Computed values

Within r2SCAN+rVV10, CF4 adsorbed on a free sheet of graphene (coverage 0.77 per nm², intact) is found to have a q_ads (Bader, net) of -0.02 e and a work function shift upon adsorption of -0.01 eV. benzene adsorbed on TiN(111), with a full layer of NH in the places of the next N (molecular adsorbate, areal density 1.08 nm⁻²) was studied in r2SCAN+rVV10 (remark: an idealized termination), where its q_ads (Bader, net) equals 0.01 e and its work function shift upon adsorption equals -0.01 eV. TiF₂ adsorbed on the Al-terminated (110) surface of γ-TiAl was studied in rev-vdW-DF2, where its total net Bader charge summed over the adsorbate atoms equals -0.74 e, its work function change upon adsorption at one adsorbate per 1.37 nm² equals -0.05 eV and its highest unscaled harmonic adsorbate frequency ω_max equals 499 cm-1. AlH₃Cl_ads on rhodium (111) was studied in rev-vdW-DF2, where its total net Bader charge summed over the adsorbate atoms equals 0.72 e, its work function change upon adsorption at one adsorbate per 1.01 nm² equals 0.27 eV and its highest unscaled harmonic adsorbate frequency ω_max equals 1849 cm-1.